First-principles data

## amorphous InGaZnO$_4$ with a low mass density of 4.75 g cm⁻³, Zn atom (bonded to 4 O; 3.92 Å from the defect) at an O vacancy (charge +2; the missing O was bonded to 1 In and 3 Zn; nearest metals In at 2.0 Å, Zn at 2.0 Å, Zn at 2.3 Å, Zn at 3.1 Å and Zn at 3.2 Å)
r2SCAN results
remark: not checked against measurements; a learned potential made the glass; without the cell's charged background, about 0.2 eV higher per unit of positive charge; with the core hole its sign may differ
initial-state Zn 1s core-level binding energy shift relative to the Zn average in the defect-free film: -0.13 eV
initial-state Zn 1s core-level binding energy shift relative to the same atom in the defect-free structure: 0.01 eV